[r2SCAN meta-GGA] AgLaTe2 [#113]: electronic permittivity = 8.59, lowest optical vibration at Γ = 36 cm⁻¹, top vibration frequency = 174 cm⁻¹
[isotropic Eliashberg theory in PBEsol] L12 MgPt3: superconducting temperature by isotropic Eliashberg theory = 0.5 K
[PET-OMAD] LiNbTe2 [#194]: rise of pressure for each kelvin at fixed volume and 300 K by a learned potential = 1.52 MPa/K
[PBEsol, from the optical spectrum] Mg2AlSi3 [P4/mmm], wavelength: 250, thickness: 10: plasma energy of the free electrons = 10.10 eV
[r2SCAN meta-GGA] ScNb2B4C [#166]: states at Fermi level = 0.27 per eV per atom
[r2SCAN meta-GGA] LiBa5Au [#187]: magnetic moment = 0.03 μB per atom
[r2SCAN+rVV10] ZrOSe [#129]: magnetic moment = 0.00 μB per atom
[r2SCAN meta-GGA] BaNiP [#194]: density = 5.71 g/cm³, energy above competing phases = 160 meV/atom, cohesive energy = 4.21 eV/atom, states at Fermi level = 0.74 per eV per atom